Calculated properties

Crystal, Symmetry, System, Method, Remark, Result
beryllia, "P6₃mc, no. 186", "WZ, (0001)[11̄00] shear loading, other σ_ij = 0", r2SCAN, -, strain perpendicular to the slip plane at a shear strain of 1.4% 0.0 %; strain perpendicular to the slip plane at a shear strain of 3.5% 0.1 %; strain perpendicular to the slip plane at a shear strain of 7% 0.2 %; strain perpendicular to the slip plane at a shear strain of 10.5% 0.5 %; strain perpendicular to the slip plane at a shear strain of 14% 0.8 %; strain perpendicular to the slip plane at a shear strain of 17.5% 1.1 %
4H-SiC, P63mc, "B on C's site next to interstitial F, 4H polytype, charge +1, Cs symmetry", RPBE at r²SCAN's lattice, -, B–F bond length at the defect 1.448 Å
zinc-blende gallium(III) arsenide, "F4̄3m, no. 216", "substitutional Pd impurity at the Ga site, charge 0, spin 3/2, about Td symmetry, nucleus: As with 4 Ga at 2.45 to 2.46 Å, 6.18 Å from the atom with the most spin, mean of 12 alike", r²SCAN on HSE06 geometries, the ground state is unsure; the isotropic part lacks core polarization; in a test radical the isotropic part was over 25% off the all-electron value, isotropic part of the ⁷⁵As hyperfine interaction 14.4 MHz; axial component T of the As-75 hyperfine tensor (A∥ = a_iso + 2T) 4.17 MHz
ferroelectric Pca2_1 HfO₂(001) film sandwiched between Ti-terminated TiN(111) electrodes under short-circuit conditions, -, "10 cation monolayers, rocksalt TiN epitaxially strained to the ferroelectric, atomically sharp interfaces, monodomain, P referenced to the Fm-3m fluorite phase", r²SCAN+rVV10, not checked against measurements, zero-field P_z of the mid-film structure (cubic fluorite reference) 55.3 μC/cm²; displacement field D in the middle of the film 55.4 μC/cm²; out-of-plane strain at the film center relative to bulk with the same in-plane lattice parameters -0.1 %; average out-of-plane polar off-centering of cations relative to anions in the bulk 0.29 Å
bond-breaking step that turns adsorbed Hf(NH2)F3 into adsorbed Hf(NH2)F2 plus fluorine adatom on Hf/N-terminated HfN(100), -, -, r²SCAN+rVV10//rev-vdW-DF2, the same calculation in rev-vdW-DF2 missed its lab check, activation energy (E_a) relative to the adsorbed reactant state 1.29 eV
monoclinic hafnium dioxide, "P2₁/c, no. 14", "defect pair of an O monovacancy and an O monovacancy, 4-fold Hf-coordinated O site (mean distance 2.20 Å) and 3-fold Hf-coordinated O site (mean distance 2.08 Å), total magnetic moment 0 μB for q = +2 and 1 μB for q = +1, metastable configuration for q = +2", HISS, the pair isn't bound at some charges; such values missed their lab check, emission FWHM at 0 K for electron capture in charge state +2 0.45 eV
reaction Rh(acac)(CO)2(g) + 19/6 O3(g) → Rh(s) + 3 CO2(g) + 4 CO(g) + 7/2 H2O(g), -, acac: acetylacetonate, rev-vdW-DF2, "this method missed its lab check, putting depositions too far uphill", ΔE_elec of reaction -19.97 eV; Gibbs free energy change at 200 °C for gaseous reactants and products each at 1 bar -24.50 eV; Gibbs free energy change at 300 °C for gaseous reactants and products each at 1 bar -25.41 eV; Gibbs free energy change at 400 °C for gaseous reactants and products each at 1 bar -26.31 eV
"hydroxylated α-cristobalite SiO₂(101) (single silanols, 4.9 OH/nm²)", -, "band of the skeletal bend at CH bonded to two C and Ru (mixed with the Ru-C stretch of C bonded to O and Ru; skeletal bend at Ru bonded to six C and O; the lower in wavenumber of 2 such; one mode per cell) at the reacting site after the step Ru(chd)(CO)3 → Ru(chd)(CO)2* + CO (chd = 1,3-cyclohexadiene), in-plane cell area of 1.6 nm²", rev-vdW-DF2, not checked against measurements; the product may have lower forms, IR intensity per cell from the dynamic dipole normal to the surface 0.2 km/mol
amorphous ternary oxide containing gallium and zinc in a mole ratio of 2 to 1, -, "O atom (bonded to 2 Ga and 1 Zn; 3.38 Å from the defect) at interstitial H (charge -1; as a hydroxyl; nearest metals Ga at 2.5 Å, Ga at 2.5 Å, Ga at 2.6 Å, Ga at 3.0 Å and Ga at 3.1 Å)", r2SCAN, "not checked against measurements; a learned potential made the glass; metals trap two of the electrons; includes a lasting rearrangement of the glass; without the cell's charged background, about 0.2 eV higher per unit of positive charge; with the core hole its sign may differ", O 1s BE shift (initial state only) vs. mean O BE of the defect-free film -0.19 eV; initial-state O 1s core-level shift (CLS) from the same atom's binding energy in the pristine structure -0.55 eV
Co(CO)4 adsorbed on Al/Co-terminated CoAl(110) precovered with 4.4 H per nm², -, 0.91 nm² cell, RPBE//rev-vdW-DF2, the same calculation in rev-vdW-DF2 missed its lab check on clean surfaces; it may split as it lands; an adsorbed state may be short-lived, "E_ads − E_ads(clean surface), positive if weaker 0.12 eV"
c-elemental silicon, -, "defect pair of substitutional Sb and C in an interstitial position, most stable configuration of each charge state", r2SCAN, -, "relaxation volume at charge +1, Fermi level at the top of the valence band 20.9 Å^3; relaxation volume (charge state +1, electron reservoir at the CBM) 18.0 Å^3; lowest (most negative or least positive) strain derivative of the formation energy among defect orientations, (001) biaxial tension, charge state +1, Fermi level at the valence band maximum -246 meV/%; upper bound over defect orientations of the formation energy change per unit tensile biaxial strain in the (001) plane, charge +1, Fermi level at VBM 13 meV/%; strain derivative of the defect formation energy for uniaxial stress along [110] (tensile strain positive), charge state +1, E_F at the VBM, minimum over defect orientations -126 meV/%; max. dE_f/dε over orientations (uniaxial stress ∥ [110], tensile ε > 0, q = +1, E_F = E_VBM) 47 meV/%"
tetragonal germanium oxide, -, "K in an interstitial position, each chemical potential set to the energy per atom of the pure element", r²SCAN with HSE06 band edges, a lower state may be missing; not checked against measurements, defect formation energy at mid-gap 6.39 eV; q minimizing the formation energy E_f(q) at E_F = E_g/2 above the VBM 1 e